Computed values

an individual Ag atom on the (110) surface of Ir was studied in transition-state theory on PBEsol (remark: the same calculation in r2SCAN+rVV10 missed its lab check on barriers; the prefactor is assumed, and may be tenfold off), where its rate constant k_ex(25 °C) per path for exchange with a surface atom equals 4.5e-13 s⁻¹, its rate constant k_ex(100 °C) per path for exchange with a surface atom equals 4.1e-08 s⁻¹, its rate constant k_ex(250 °C) per path for exchange with a surface atom equals 0.018 s⁻¹ and its rate constant k_ex(400 °C) per path for exchange with a surface atom equals 25 s⁻¹.
a single W adatom on the Mo(110) surface whose outermost layer is one-quarter Mg was studied in transition-state theory on r2SCAN+rVV10 (remark: not checked against measurements; the added element's arrangement is assumed; the prefactor is assumed, and may be tenfold off), where its rate constant k_ex(25 °C) per path for exchange with a surface atom equals 6.5e-25 s⁻¹, its rate constant k_ex(100 °C) per path for exchange with a surface atom equals 1.8e-17 s⁻¹, its rate constant k_ex(250 °C) per path for exchange with a surface atom equals 5.2e-09 s⁻¹ and its rate constant k_ex(400 °C) per path for exchange with a surface atom equals 0.00026 s⁻¹.
Within transition-state theory on r2SCAN+rVV10 with PBEsol's prefactor, a single Si adatom on Rh(110) (remark: this method missed its lab check on barriers; the slab's magnetism may be an artefact; the prefactor is assumed, and may be tenfold off) is found to have a rate constant k_ex(25 °C) per path for exchange with a surface atom of 51000 s⁻¹, a rate constant k_ex(100 °C) per path for exchange with a surface atom of 1.9e+06 s⁻¹, a rate constant k_ex(250 °C) per path for exchange with a surface atom of 1.1e+08 s⁻¹ and a rate constant k_ex(400 °C) per path for exchange with a surface atom of 1.1e+09 s⁻¹.
Within transition-state theory on RPBE, a single Co adatom on the Al(111) surface whose outermost layer is one-quarter Cu (remark: not checked against measurements; the adatom is metastable, as it's lower once it enters or rearranges the surface; functionals disagree on its spin; the added element's arrangement is assumed; the prefactor is assumed, and may be tenfold off) is found to have a rate constant k_ex(25 °C) per path for exchange with a surface atom of 1.9e+08 s⁻¹, a rate constant k_ex(100 °C) per path for exchange with a surface atom of 1.9e+09 s⁻¹, a rate constant k_ex(250 °C) per path for exchange with a surface atom of 2.9e+10 s⁻¹ and a rate constant k_ex(400 °C) per path for exchange with a surface atom of 1.4e+11 s⁻¹.
Within transition-state theory on r2SCAN+rVV10, a single Co adatom on Ta(110) with Si in a quarter of its top layer (remark: not checked against measurements; the adatom is metastable, as it's lower once it enters or rearranges the surface; a lower route may have been missed; probably depends on the cell's size; the added element's arrangement is assumed; the prefactor is assumed, and may be tenfold off) is found to have a rate constant k_ex(25 °C) per path for exchange with a surface atom of 0.48 s⁻¹, a rate constant k_ex(100 °C) per path for exchange with a surface atom of 210 s⁻¹, a rate constant k_ex(250 °C) per path for exchange with a surface atom of 220000 s⁻¹ and a rate constant k_ex(400 °C) per path for exchange with a surface atom of 1.1e+07 s⁻¹.
Within transition-state theory on PBEsol, a single Ti adatom on W(211) (remark: the same calculation in r2SCAN+rVV10 missed its lab check on barriers; the prefactor is assumed, and may be tenfold off) is found to have a rate constant k_ex(25 °C) per path for exchange with a surface atom of 8.9e-24 s⁻¹, a rate constant k_ex(100 °C) per path for exchange with a surface atom of 1.3e-16 s⁻¹, a rate constant k_ex(250 °C) per path for exchange with a surface atom of 1.9e-08 s⁻¹ and a rate constant k_ex(400 °C) per path for exchange with a surface atom of 0.00062 s⁻¹.
a single Ru adatom on 3% biaxially tensile-strained Au(111) was studied in transition-state theory on PBEsol with r2SCAN+rVV10's prefactor (remark: not checked against measurements; the adatom is metastable, as it's lower once it enters or rearranges the surface; probably depends on the cell's size; the prefactor is assumed, and may be tenfold off), where its rate constant k_ex(25 °C) per path for exchange with a surface atom equals 5e+07 s⁻¹, its rate constant k_ex(100 °C) per path for exchange with a surface atom equals 4.5e+08 s⁻¹, its rate constant k_ex(250 °C) per path for exchange with a surface atom equals 5.4e+09 s⁻¹ and its rate constant k_ex(400 °C) per path for exchange with a surface atom equals 2.2e+10 s⁻¹.
Within transition-state theory on RPBE, an individual Rh atom on the (100) surface of Fe (remark: the same calculation in r2SCAN+rVV10 missed its lab check on barriers; the prefactor is assumed, and may be tenfold off) is found to have a rate constant k_ex(25 °C) per path for exchange with a surface atom of 2.2e-06 s⁻¹, a rate constant k_ex(100 °C) per path for exchange with a surface atom of 0.0097 s⁻¹, a rate constant k_ex(250 °C) per path for exchange with a surface atom of 140 s⁻¹ and a rate constant k_ex(400 °C) per path for exchange with a surface atom of 28000 s⁻¹.
Within transition-state theory on r2SCAN+rVV10, an individual Ni atom on the (110) surface of Ag (remark: this method missed its lab check on barriers; the adatom is metastable, as it's lower once it enters or rearranges the surface; the prefactor is assumed, and may be tenfold off) is found to have a rate constant k_ex(25 °C) per path for exchange with a surface atom of 6.6e+07 s⁻¹, a rate constant k_ex(100 °C) per path for exchange with a surface atom of 5.5e+08 s⁻¹, a rate constant k_ex(250 °C) per path for exchange with a surface atom of 6.1e+09 s⁻¹ and a rate constant k_ex(400 °C) per path for exchange with a surface atom of 2.3e+10 s⁻¹.
Within transition-state theory on PBEsol with r2SCAN+rVV10's prefactor, a single W adatom on the Cu(111) surface whose outermost layer is one-quarter In (remark: not checked against measurements; the adatom is metastable, as it's lower once it enters or rearranges the surface; functionals disagree on its spin; the added element's arrangement is assumed; the prefactor is assumed, and may be tenfold off) is found to have a rate constant k_ex(25 °C) per path for exchange with a surface atom of 0.0087 s⁻¹, a rate constant k_ex(100 °C) per path for exchange with a surface atom of 6.6 s⁻¹, a rate constant k_ex(250 °C) per path for exchange with a surface atom of 13000 s⁻¹ and a rate constant k_ex(400 °C) per path for exchange with a surface atom of 820000 s⁻¹.
Within transition-state theory on r2SCAN+rVV10, a single Sn adatom on Pt(100) (remark: this method missed its lab check on barriers; the prefactor is assumed, and may be tenfold off) is found to have a rate constant k_ex(25 °C) per path for exchange with a surface atom of 1.7 s⁻¹, a rate constant k_ex(100 °C) per path for exchange with a surface atom of 470 s⁻¹, a rate constant k_ex(250 °C) per path for exchange with a surface atom of 300000 s⁻¹ and a rate constant k_ex(400 °C) per path for exchange with a surface atom of 1.1e+07 s⁻¹.
an individual W atom on the (100) surface of Pd was studied in transition-state theory on r2SCAN+rVV10 with PBEsol's prefactor (remark: this method missed its lab check on barriers; the adatom is metastable, as it's lower once it enters or rearranges the surface; the slab's magnetism may be an artefact; the prefactor is assumed, and may be tenfold off; only a scale, as the barrier is under 3 kT), where its rate constant k_ex(25 °C) per path for exchange with a surface atom equals 3.9e+12 s⁻¹, its rate constant k_ex(100 °C) per path for exchange with a surface atom equals 3.9e+12 s⁻¹, its rate constant k_ex(250 °C) per path for exchange with a surface atom equals 3.9e+12 s⁻¹ and its rate constant k_ex(400 °C) per path for exchange with a surface atom equals 3.9e+12 s⁻¹.